Compound & System & Functional & Remark & Energy of the passivation reaction with atoms taken from or returned to H$_{2}$ molecules, for a Fermi level in the middle of the 4H-SiC band gap (negative when exothermic) [eV] \\
\hline
a C dangling bond (backed by three Si) with added H near the interface of SiO2 on the polar faces of 4H-SiC (model 3) & 0.9 Å into the 4H-SiC from interface 2, the C face, (000-1), of 4H-SiC against SiO2 & HISS & one site in one model; a lower structure may be missing; the same calculation in HSE06 missed its lab check & -2.24 \\